We ran r²SCAN+rVV10 on the (10-13) face of trigonal I2SZn2 [P3m1, No. 156] and found that its specific surface energy is 0.2 J/m².
When monoclinic F2La2LiLuO8Si2 [P21, No. 4] is calculated with r2SCAN meta-GGA, the shear modulus G is 49 GPa and the Young's modulus is 127 GPa.